First-principles data

r²SCAN with HSE06 band edges gives Mo on W's site in WN2 in Fd-3m (in equilibrium with the phases into which the crystal would decompose) an E_form (E_F at midgap) of 0.51 eV.
r2SCAN gives the point defect N_O in rhombohedral lanthanum aluminate a transition level ε(4+/3+) measured from the VBM of 0.05 eV, a transition level ε(3+/0) measured from the VBM of 0.42 eV and a transition level ε(0/1−) measured from the VBM of 1.26 eV.
r²SCAN+SOC gives MnNi4Al in C2/m a Mn orbital magnetic moment (spin quantization axis along b) of 0.017 μB and a local orbital moment on Mn with [1 0 0.13] as the spin quantisation axis of 0.019 μB.
HSE06+SOC gives Ge₂TeSe in R3̄m an intrinsic Seebeck coefficient along the a axis at 300 K of 320 μV/K, an intrinsic Seebeck coefficient along the a axis at 600 K of 148 μV/K, an intrinsic Seebeck coefficient along the a axis at 900 K of 62 μV/K, an undoped thermopower at 300 K with ∇T along c of 480 μV/K, an undoped thermopower at 600 K with ∇T along c of 233 μV/K and an undoped thermopower at 900 K with ∇T along c of 126 μV/K.